r2SCAN predicts that Ba2Sr6IrPt (Fm-3m) has a Vzz at the Ba nucleus of 0.00 ×10²¹ V/m², a Vzz at the Sr nucleus of -9.19 ×10²¹ V/m², a Sr quadrupolar asymmetry parameter ηQ of 0.00, an absolute value of the nuclear quadrupole coupling constant of strontium of 67.8 MHz, a highest Sr NQR frequency of 11.3 MHz and a Vzz at the Ir nucleus of 0.00 ×10²¹ V/m². r²SCAN+rVV10 predicts that KBr2F (P4/mmm) has a mh (∥ ab) of 1.2 m0 and a mh* along c of 3.2 m0.